Computed values

At the PBE0 level, GeSi5 (space group I-4m2, #119) shows a calculated direct band gap of 1.843 eV.